Simulation summary

HSE06 predicts that interstitial H next to interstitial H in Si2N2O (Cmc21) (charge +1, spin 1/2, about C1 symmetry) (remark: this charge is never the stable one) has a net spin on all the H atoms of 0.81 electrons, a net spin on all the N atoms of 0.13 electrons, a net spin on all the O atoms of 0.07 electrons and a net spin on all the Si atoms of 0.00 electrons.

DD-PBE0 on HSE06 geometries gives H in an interstitial position in zircon-type HfSiO4 (0 charge state, S = 1/2, symmetry close to C2) (remark: this charge is never the stable one) a net spin on all the H atoms of 0.60 electrons, a net spin on all the Hf atoms of 0.01 electrons, a net spin on all the O atoms of 0.39 electrons and a net spin on all the Si atoms of 0.00 electrons.

r2SCAN on HSE06 geometries gives H in an interstitial position neighboring H in an interstitial position in m-HfO2 (+1 charge state, S = 1/2, symmetry close to C1) (remark: this charge is never the stable one) a net spin on all the H atoms of 0.01 electrons, a net spin on all the Hf atoms of 0.64 electrons and a net spin on all the O atoms of 0.35 electrons.

r2SCAN on HSE06 geometries gives N at the O position neighboring H in an interstitial position in low quartz (SiO2) (-1 charge state, S = 1/2, symmetry close to C1) (remark: this charge is never the stable one) a net spin on all the H atoms of 0.27 electrons, a net spin on all the N atoms of 0.08 electrons, a net spin on all the O atoms of 0.34 electrons and a net spin on all the Si atoms of 0.31 electrons.

r2SCAN on HSE06 geometries predicts that N at the O position neighboring H in an interstitial position in monoclinic ZrO2 (P21/c) (defect charge -1, S = 1/2, O position (3 × Zr, d_avg = 2.09 Å), ~C1 point symmetry) (remark: this charge is never the stable one) has a net spin on all the H atoms of 0.01 electrons, a net spin on all the N atoms of 0.00 electrons, a net spin on all the O atoms of 0.29 electrons and a net spin on all the Zr atoms of 0.70 electrons.

PBEsol on HSE06 geometries gives P at the Si position neighboring H in an interstitial position in β-Si3N4 (+1 charge state, S = 1/2, symmetry close to C1) (remark: this charge is never the stable one) a net spin on all the H atoms of 0.77 electrons, a net spin on all the N atoms of 0.22 electrons, a net spin on all the P atoms of 0.00 electrons and a net spin on all the Si atoms of 0.01 electrons.

r2SCAN on HSE06 geometries predicts that Pd at a substitutional site neighboring H in an interstitial position in Si (0 charge state, S = 1/2, symmetry close to C1) has a net spin on all the H atoms of 0.02 electrons, a net spin on all the Pd atoms of 0.17 electrons and a net spin on all the Si atoms of 0.80 electrons.